formula	symmetry	system	theory	remark	result
amorphous Al2O3 between Mo(110) electrodes with 6.2 more O per nm²	-	O atom (bonded to 3 Al at 1.74 to 1.92 Å; 3.1 Å from the defect's centre; 3.5 Å into the amorphous Al2O3 from the electrode's outer plane) at interstitial N (1.3 Å outside the electrode's outer plane) in a stack	PBEsol ΔSCF on r2SCAN geometries	atoms' shifts narrowly missed their lab check; one small model of the interface; the stack has a lower, rebuilt form; includes a wider rearrangement of the stack	ΔBE (O 1s, same atom, with defect minus without) -0.52 eV; initial-state contribution to the O 1s core-level shift relative to the same atom without the defect -0.60 eV; final-state contribution to the O 1s core-level shift relative to the same atom without the defect 0.08 eV
a-InGaZnO4	-	O atom (neighbours Ga at 1.82 Å (which has 4 O), Zn at 1.97 Å (3 O), In at 2.09 Å (5 O); 2.41 Å from the defect) at an O vacancy (charge 0; the missing O was bonded to 1 In, 1 Ga and 1 Zn; nearest metals Zn at 1.7 Å, Ga at 1.7 Å, In at 2.5 Å, Ga at 2.6 Å and In at 2.9 Å)	LAK ΔSCF on r2SCAN geometries	not checked against measurements; a learned potential made the glass; includes a lasting rearrangement of the glass	O 1s core-level binding energy shift relative to the O average in the defect-free film 0.06 eV
hydroxyl-covered monoclinic HfO2(-111) with OH densities of 2.3 nm⁻² (terminal) and 2.3 nm⁻² (bridging)	-	O atom (bonded to H and C, and to Hf of the surface; donating an H bond to O) of intact adsorbed EtOH, θ = 0.76 nm⁻²	HSE06 ΔSCF on r2SCAN+rVV10 geometries	not checked against measurements	core-level O 1s binding-energy shift (relative to O bonded to H and C in gaseous EtOH) -0.93 eV
amorphous oxide with a metal composition of In:Ga:Zn = 5:1:3	-	O atom (of those within 4 Å) whose 1s level changes most at interstitial H (charge -1)	HSE06 ΔSCF on r2SCAN geometries	not checked against measurements; a learned potential made the glass; without the cell's charged background, about 0.2 eV higher per unit of positive charge; some sites include a lasting rearrangement of the glass; most sites probably have a lower form	O 1s ⟨ΔEb⟩ over 16 sites (zero at the mean O binding energy of the film without defects) -0.47 eV; lowest O 1s core-level shift among 16 sites, relative to the mean O 1s binding energy of the defect-free film -0.98 eV; maximum ΔEB(O 1s) over 16 sites, referenced to the mean for O in the defect-free film 0.43 eV; chemical shift of the O 1s binding energy with respect to its average in the defect-free film, averaged over the 3 O atoms bound to 2 In and 2 Zn -0.54 eV; average O 1s binding energy shift of the 3 O atoms coordinated by 4 In, with respect to the O average in the defect-free film -0.31 eV
amorphous oxide with a metal composition of In:Ga:Zn = 1:1:2	-	O atom (neighbours Zn at 1.94 Å (which has 3 O), Zn at 1.96 Å (4 O), Zn at 2.11 Å (4 O), Zn at 2.26 Å (4 O); 2.72 Å from the defect) at an O vacancy (charge 0; the missing O was bonded to 1 In, 1 Ga and 2 Zn; nearest metals Ga at 1.7 Å, Zn at 1.7 Å, In at 1.8 Å, Zn at 2.3 Å and In at 3.4 Å)	HSE06 ΔSCF on r2SCAN geometries	not checked against measurements; a learned potential made the glass	O 1s core-level binding energy shift relative to the O average in the defect-free film -0.23 eV
bilayer of a-ZrO2 on top of a-Al2O3	-	O atom (bonded to 1 Al at 1.84 Å and 3 Zr at 2.06 to 2.65 Å; 2.4 Å from the defect's centre; 0.6 Å into the amorphous ZrO2 from the interface) at an O vacancy (charge 0; 1.7 Å into the amorphous ZrO2 from the interface) in a stack	HSE06 ΔSCF	atoms' shifts narrowly missed their lab check; one small model of the interface	ΔEB(O 1s) referenced to the average line position inside the a-ZrO2 layer without the defect 0.49 eV
monoclinic Ga2O3	-	O self-interstitial next to the O self-interstitial, charge 0, on the O site with 3 Ga at 1.84 to 1.94 Å, atom: O with 3 Ga at 1.84 to 1.90 Å, 2.5 Å from the defect	PBEsol ΔSCF on r2SCAN geometries	such values missed their lab check	O 1s BE shift referenced to the same crystallographic site in the pristine host -0.43 eV; ΔEB(O 1s) relative to the perfect-crystal O site average -0.65 eV
bilayer of a-Al2O3 on top of a-InGaZn4O7	-	O atom (bonded to 3 Zn at 1.91 to 2.06 Å and 1 In at 2.15 Å; 4.7 Å from the defect's centre; 2.8 Å into the amorphous InGaZn4O7 from the interface) at Si on Zn's site with added H (charge +1; 2.6 Å into the amorphous InGaZn4O7 from the interface) in a stack	HSE06 ΔSCF	atoms' shifts narrowly missed their lab check; one small model of the interface; includes a wider rearrangement of the stack	ΔBE (O 1s, same atom, with defect minus without) 0.36 eV
dried non-crystalline SiO2 with strained, surface-exposed Si and free OH at an areal density of 1.4 nm⁻²	-	O atom (bonded to C, and to Si of the surface) of intact adsorbed acetic acid, θ = 0.69 nm⁻²	HSE06 ΔSCF on r2SCAN+rVV10 geometries	not checked against measurements; one small patch, and a learned potential made the glass; the surface is metastable, as it has a lower form; at best metastable, as a reacted form is lower	O 1s core-electron binding energy shift (ΔCEBE) relative to O bound to C in an isolated AcOH molecule 1.89 eV
non-crystalline Al2O3 on (001)-oriented In2O3 in the bixbyite structure	-	O atom (bonded to 2 Al at 1.77 to 1.79 Å and 2 In at 2.23 to 2.46 Å; 4.4 Å from the defect's centre; at the interface) at an O vacancy (charge +2; 1.2 Å into the amorphous Al2O3 from the interface) in a stack	HSE06 ΔSCF	atoms' shifts narrowly missed their lab check; one small model of the interface; not converged with the cell's size	ΔBE (O 1s, same atom, with defect minus without) 1.79 eV
amorphous In-Ga-O with In:Ga = 3:1	-	O atom (neighbours Ga at 1.82 Å (which has 4 O), Ga at 1.91 Å (5 O), In at 2.15 Å (6 O)), quenched sample no. 4, free of defects	r2SCAN ΔSCF	not checked against measurements; a learned potential made the glass	O 1s core-level binding energy shift relative to the O average in the defect-free film -0.30 eV
GeO2/Ge(001)	-	O atom (bonded to 2 Ge at 1.77 Å with an angle of 125°; 5.0 Å into the amorphous GeO2 from the interface) in a stack	r2SCAN ΔSCF on HSE06 geometries	atoms' shifts narrowly missed their lab check; one small model of the interface	EB − ⟨EB⟩ for O 1s (average taken inside the amorphous GeO2) -0.02 eV
amorphous oxide with a metal composition of In:Ga:Zn = 4:1:1	-	O atom (of a hydroxyl; neighbours In at 2.10 Å (which has 5 O), In at 2.13 Å (5 O); H at 1.014 Å; 1.01 Å from the defect) at interstitial H (charge -1; as a hydroxyl; nearest metals In at 2.4 Å, In at 2.4 Å, In at 2.5 Å, In at 2.9 Å and Ga at 3.0 Å)	LAK ΔSCF on r2SCAN geometries	a learned potential made the glass; metals trap two of the electrons, and in HSE06 such forms are almost never as stable as charge +1; includes a lasting rearrangement of the glass; without the cell's charged background, about 0.2 eV higher per unit of positive charge	O 1s core-level binding energy shift relative to the O average in the defect-free film 1.35 eV
amorphous oxide with a metal composition of In:Ga:Zn = 2:1:3	-	O atom (of a hydroxyl; neighbours Ga at 1.90 Å (which has 4 O), In at 2.61 Å (6 O); H at 0.984 Å; 0.98 Å from the defect) at interstitial H (charge +1; as a hydroxyl; nearest metals Ga at 2.4 Å, In at 2.6 Å, In at 2.7 Å, In at 2.8 Å and In at 3.1 Å)	HSE06 ΔSCF on r2SCAN geometries	a learned potential made the glass; without the cell's charged background, about 0.2 eV higher per unit of positive charge	O 1s core-level binding energy shift relative to the O average in the defect-free film 1.45 eV
Al2O3 on (0001) GaN	-	O atom (bonded to 3 Al at 1.73 to 1.84 Å; 1.4 Å from the defect's centre; 3.6 Å into the amorphous Al2O3 from the interface at the Ga face (0001) of GaN) at an O vacancy (charge +2; 2.7 Å into the amorphous Al2O3 from the interface at the Ga face (0001) of GaN) in a stack	HSE06 ΔSCF	atoms' shifts narrowly missed their lab check; one small model of the interface; the glass has partly ordered; includes a wider rearrangement of the stack; atoms move off their sites	ΔBE (O 1s, same atom, with defect minus without) 1.67 eV
amorphous Ga-Zn-O with Ga:Zn = 1:5	-	O atom (neighbours Ga at 1.88 Å (which has 4 O), Zn at 1.96 Å (4 O), Zn at 2.09 Å (4 O), Zn at 2.18 Å (4 O); 2.66 Å from the defect) at an O vacancy (charge +2; the missing O was bonded to 1 Ga and 2 Zn; nearest metals Zn at 2.3 Å, Zn at 2.6 Å, Zn at 2.7 Å, Zn at 2.7 Å and Ga at 3.1 Å)	r2SCAN ΔSCF	not checked against measurements; a learned potential made the glass; includes a lasting rearrangement of the glass; without the cell's charged background, about 0.2 eV higher per unit of positive charge	O 1s core-level binding energy shift relative to the O average in the defect-free film 0.28 eV
SiO2 on the polar planes of Al0.25Ga0.75N	-	O atom (bonded to 1 Si at 1.64 Å and 2 Ga at 1.96 to 2.25 Å; 0.7 Å into the amorphous SiO2 from the interface at the metal face (0001) of Al0.25Ga0.75N) in a stack	r2SCAN ΔSCF on HSE06 geometries	atoms' shifts narrowly missed their lab check; one small model of the interface	EB − ⟨EB⟩ for O 1s (average taken inside the amorphous SiO2) -0.87 eV
rhombohedral LaAlO3	R-3c	interstitial H, charge +1, atom: O with 1 H at 0.98 Å, 2 Al at 1.97 to 2.07 Å and 4 La at 2.56 to 3.01 Å, 1.0 Å from the defect	HSE06 ΔSCF on r2SCAN geometries	such values missed their lab check	ΔEB(O 1s) relative to the perfect crystal 2.48 eV
hydroxylated m-ZrO2(001) slab with 7.5 bridge-bonded OH per nm² of surface	-	O atom (in ClMoO2; bonded to Mo) of the adsorbed product of the step O-H* + MoO2Cl2 → O-MoO2Cl* + HCl, θ = 0.93 nm⁻²	PBEsol ΔSCF on r2SCAN+rVV10 geometries	not checked against measurements; the product may have lower forms	O 1s core-electron binding energy shift (ΔCEBE) relative to O bound to Mo in an isolated MoO2Cl2 molecule -2.86 eV
amorphous oxide with a metal composition of In:Ga:Zn = 1:3:6	-	O atom (neighbours Ga at 1.85 Å (which has 4 O), Zn at 1.90 Å (4 O), Ga at 1.90 Å (4 O)), quenched sample no. 4, free of defects	r2SCAN ΔSCF	not checked against measurements; a learned potential made the glass	O 1s core-level binding energy shift relative to the O average in the defect-free film 0.51 eV
amorphous Al2O3 layer contacted on both sides by Ru(0001)	-	O atom (bonded to 2 Al at 1.76 to 1.79 Å and 1 Ru at 2.12 Å; 2.2 Å into the amorphous Al2O3 from the electrode's outer plane) in a stack	r2SCAN ΔSCF	atoms' shifts narrowly missed their lab check; one small model of the interface; the stack has a lower, rebuilt form; the shift's zero is unsure by a few tenths of an eV	O 1s core-level shift with respect to the mean binding energy in a-Al2O3 3–5.5 Å from the metal -1.26 eV
alpha-Al2O3	R-3c	Ni dopant on an Al site, charge +1, atom: O with 3 Al at 1.88 to 2.00 Å and 1 Ni at 1.90 Å, 1.9 Å from the defect	HSE06 ΔSCF on r2SCAN geometries	such values missed their lab check	ΔEB(O 1s) relative to the perfect crystal 0.68 eV
amorphous In-Ga-Zn oxide (In:Ga:Zn = 3:1:1)	-	O atom (neighbours In at 2.04 Å (which has 5 O), In at 2.11 Å (5 O), In at 2.15 Å (6 O); 2.53 Å from the defect) at an O vacancy holding two H (charge 0; as two H on metals; the missing O was bonded to 3 In and 1 Ga; nearest metals Ga at 1.8 Å, In at 2.3 Å, In at 2.7 Å, In at 2.7 Å and In at 3.4 Å)	LAK ΔSCF on r2SCAN geometries	not checked against measurements; a learned potential made the glass	O 1s core-level binding energy shift relative to the O average in the defect-free film -0.51 eV
amorphous Al2O3 on amorphous In3GaZn2O8	-	O atom (bonded to 3 Al at 1.74 to 1.91 Å; 2.8 Å from the defect's centre; 3.2 Å into the amorphous Al2O3 from the interface) at an O vacancy with added N (charge 0; spin moment 1 μB; 5.3 Å into the amorphous Al2O3 from the interface) in a stack	r2SCAN ΔSCF on HSE06 geometries	atoms' shifts narrowly missed their lab check; one small model of the interface; the mean of any spin-split line	ΔBE (O 1s, same atom, with defect minus without) -0.14 eV